| compound | symmetry | system | method | lead–phosphorus distance for the 4 closest phosphorus neighbors [Å] | k_stretch(Pb–P) for the 4 nearest P atoms [eV/Å²] |
|---|---|---|---|---|---|
| zinc-blende indium phosphide | F-43m | substitutional lead impurity at the indium site, charge state +1 | HSE06 | 2.61 | 5.7 |